DFT results

1. amorphous Ta2O5 surface bearing 4.7 OH groups per nm², reaction [C4H9S]* + HfCl4 → Cl* + [C4H9S]HfCl3* at a full inhibitor layer of butanethiol (bound by BuSH + OH* → C4H9S* + H2O; 3.1 per nm²), less one molecule per cell,, 1.27 nm² cell: r2SCAN+rVV10 (remark: an unconfirmed saddle; one patch of a glass that a learned potential made; the slab has a lower form) Bader partial charge on the reacting Ta atom in the transition-state structure 2.86 e, Bader partial charge on the reacting S atom in the transition-state structure -0.58 e, Bader partial charge on the reacting Hf atom in the transition-state structure 2.46 e, Bader partial charge on the reacting Cl atom in the transition-state structure -0.62 e